DFT results

FeCl3, zirconium-for-iron substitution in a sheet, 1 in 8 by MACE-MPA-0 (machine-learned potential) => substitution energy E_sub -5.47 eV